formula	symmetry	functional	result
ZnHfN2	R-3m	DFT (r2SCAN)	hole effective mass in the ab plane 0.53 m_e; m_h* along c 0.93 m_e
C28H40N2	P-1, #2	r²SCAN+rVV10	hole effective mass at 15° from the a axis 7.3 m_e; effective mass of holes in a direction inclined at 15° to [01−1] 13 m_e; effective mass of holes in a direction inclined at 8° to [111] 17 m_e
C15H12F2O2	P-1, #2	r²SCAN+rVV10	effective hole mass along a direction 2 degrees from the crystallographic b axis 5.5 m_e
Sr3N2 (tristrontium dinitride)	R-3c, #167	DFT (r2SCAN)	hole effective mass in the ab plane 2.5 m_e; m_h* along c 2.8 m_e
CdHf(PO4)2	C2/m	DFT (r2SCAN)	b-axis hole effective mass 1.5 m_e; hole effective mass at 11 degrees from the direction perpendicular to the bc plane 4.7 m_e; m_h at 11° to [001] 7.3 m_e
CaPb2Br6	R-3m	r²SCAN+rVV10	hole effective mass in the ab plane 2.4 m_e; m_h* along c 3.6 m_e
6H-Ru2CaBa3O9	-	DFT (r2SCAN)	hole effective mass in the ab plane 5.1 m_e; m_h* along c 3.2 m_e
Y3Ag3TeS8	R-3m	DFT (r2SCAN)	hole effective mass in the ab plane 0.63 m_e; m_h* along c 0.61 m_e
MgCrTiP3O12	R3c, #161	r²SCAN+U	hole effective mass in the ab plane 6.1 m_e; m_h* along c 9.4 m_e
Be2RbP3O10	C2/c, #15	DFT (r2SCAN)	m_h at 8° to [001] 19 m_e; b-axis hole effective mass 25 m_e
zinc beryllium sulfide ZnBeS2	Pmc21, #26	DFT (r2SCAN)	hole effective mass along the a axis 0.36 m_e; m_h* along c 1.7 m_e; b-axis hole effective mass 1.8 m_e
ReCO4N3H6	P-1, #2	r²SCAN+rVV10	effective mass of holes in a direction inclined at 22° to [110] 3.8 m_e; hole effective mass at 18 degrees from the direction perpendicular to the bc plane 5.8 m_e; m_h at 9° to [001] 11 m_e